Calculated properties

Compound & Symmetry & Case & Method & Remark & Result & observed \\
\hline
Cd4SSe3 & P3m1 & neutral S vacancy, 32-atom cell, from the pure elements & PET-OMat-S (machine-learned potential) & - & defect formation energy 2.62 eV & - \\
In3AlGa2S3Se3 & - & ultrathin sheet & HSE06@PBE & doubtful & ionization potential 6.14 eV & - \\
CdZnO2 & R-3m & Cl substituting for O, 25% Cl & DFT-PBEsol & - & density of states within about 0.4 eV of the Fermi level 0.089 states/eV per atom & - \\
K2NiAs2 & Cmcm, orthorhombic & (100)-oriented surface, film 9.6 angstroms in thickness & DFT-PBE & doubtful: it includes the strain energy of another functional's geometry & surface energy 0.37 J/m² & - \\
CsCl-type MgAu & - & - & PET-MAD-S 1.6 (machine-learned potential) & - & shear modulus (Hill average) 29.06 GPa; Young's modulus (Hill average) 77.34 GPa; elastic constant C11 92.19 GPa; elastic constant C12 68.06 GPa; elastic constant C44 51.61 GPa; Poisson's ratio (Hill average) 0.331 & - \\
SrHfPt2Bi2 & R3m, rhombohedral & - & DFT-PBEsol & - & density of states within about 0.4 eV of the Fermi level 0.227 states/eV per atom & - \\
BiSbTe3 & R3m & - & PBE+D3(BJ) & - & lattice constant a 4.330 Å; lattice constant c 30.04 Å; density 7.287 g/cm³; mean distance to the nearest neighbour 3.063 Å; mean spacing of the layers 10.02 Å & - \\
BC2P & Pmm2, orthorhombic & - & DFT-PBEsol & - & lattice constant a 2.836 Å; lattice constant b 2.845 Å; lattice constant c 4.077 Å; density 3.321 g/cm³; mean distance to the nearest neighbour 1.701 Å; mean distance from P to its 4 nearest neighbours 1.841 Å & - \\
Cu2AgSn & Fm-3m, cubic & - & DFT-PBEsol & - & volume 15.3 Å³ per atom & - \\
Zr2Co2PSb & R3m & neutral Zr-on-Sb antisite, 24-atom cell & DFT-PBE & - & mean outward shift of the defect site's first shell of neighbours -0.060 Å; largest shift of a host atom 0.067 Å & - \\
In2Ga2AlAs5 & R3m, rhombohedral & - & PET-MAD-S 1.6 (machine-learned potential) & - & bulk modulus 61 GPa & - \\
BN & P-6m2, hexagonal & neutral B-site vacancy (site 2 of 2), cell size N_atoms = 36 & optB88-vdW & doubtful: the moment doesn't fit the electron count, so bands are partly filled on this k-mesh & net spin moment of the cell 0.776 μB; largest spin moment on one atom 0.190 μB & - \\
dhcp Co & - & (0001)-oriented surface, film 9.9 angstroms in thickness & DFT-PBE & doubtful: it includes the strain energy of another functional's geometry & surface energy 2.14 J/m² & Co (Fm-3m): mean surface energy 1.95 J/m² (solid-vapour, near melting point) \\
1T-PtSe2 & P-3m1 & sheet, 1 layer & DFT-PBE & - & ionization potential 5.65 eV & - \\
W2GeSi3 & Amm2, orthorhombic & (010)-oriented surface, film 4.6 angstroms in thickness & DFT-PBEsol & - & surface energy 2.29 J/m² & - \\
PbFI & - & Bi at the Pb position in a sheet, biaxially strained in plane by +1.5%, doped at 1 in 8 & DFT-r2SCAN & - & net spin moment of the cell 1 μB; largest spin moment on one atom 0.596 μB & - \\
Te5Se3 & I4/mmm, tetragonal & - & PET-OMAD-S (machine-learned potential) & - & bulk modulus 63 GPa & - \\
3R-MoSSe & R3m, rhombohedral & ultrathin sheet, thickness of 2 layers & PBE+D3(BJ) & - & cleavage energy 0.62 J/m² & - \\
K2Na2SiGeAs4 & C2, monoclinic & - & DFT-PBE & - & volume 28.6 Å³ per atom & - \\
diamond cubic Si & - & (110)-oriented surface, H-capped slab of thickness 7.7 Å & HSE06@PBE & - & electron affinity 3.26 eV & - \\
MgZn7S6Se2 & P3m1, trigonal & Sb at the S position (site 6 of 6), doped with 5.56% antimony & DFT-r2SCAN & - & lattice constant a 3.896 Å; lattice constant c 25.61 Å; mean distance from the doped site to its 4 nearest neighbours 2.568 Å; change in volume per atom 1.692 % & - \\
HfSnSiGeO8 & Cm & - & MACE-MPA-0 (machine-learned potential) & - & highest zone-centre vibration of the computed cell 783.0 cm⁻¹ & - \\
IrCo2NiAl4 & P4/mmm, tetragonal & Pd at the Ni position, 1 out of 4 & DFT-PBEsol & - & substitution energy -0.27 eV & - \\
GaAlN2 & P4/mmm, tetragonal & - & HSE06@PBE & - & calculated band gap 2.35 eV & - \\